First-principles data

Calculations on S3Sc2Y (space group P-3m1) with HSE06 (remark: doubtful: it includes the strain energy of another functional's geometry) yield a formation energy from the elements of -2.05 eV per atom.

Calculations on BrCl2K3 (space group P-3m1) with PBEsol+D3 yield a me* of 0.42 m0.

With PBEsol, we obtain for Sr2SiTeSe3 (space group P21/m) a me* of 0.50 m0.

Calculations on BaPb5 (space group P6/mmm) with mBEEF yield an average DOS within approximately ±0.2 eV of the Fermi level of 0.474 states/eV per atom.

Experiment gives unstrained NpSn3 (Pm-3m) a band gap of 0 eV (a metal, no gap). With LDA, we obtain for NpSn3 (space group Pm-3m) (ε_biax = +4.5% in the (001) plane) a calculated band gap of 0.00 eV.

Calculations on BMnW (space group P4/mbm) with PBEsol+SOC yield an average DOS within approximately ±0.4 eV of the Fermi level of 0.803 states/eV per atom and a maximum absolute local orbital moment of 0.039 μ_B.

Calculations on BaSrZn2Sn2 (space group P-3m1) with MACE-MPA-0 (machine-learned potential) yield a VRH shear modulus G of 20.98 GPa, a VRH-averaged elastic modulus E of 51.97 GPa, a C11 of 83.34 GPa, a C12 of 26.81 GPa, a C13 of 24.98 GPa and a C33 of 27.90 GPa.

Calculations on Cr3Si-type Nb3Si (ε_biax = -1.2% in the (111) plane) with PBEsol yield a R(589 nm) of 56.78 %, an index of refraction at 589 nm of 3.614, an extinction coefficient at 589 nm of 3.487, an index of refraction at 193 nm of 1.858 and an extinction coefficient at 193 nm of 2.478.